Simulation summary

Task: estimate the GLLB-SC result for CaCdS2O8 (Amm2, No. 38) (uniaxial [100] strain of +2.4%).
Answer: calculated Eg (direct) 6.725 eV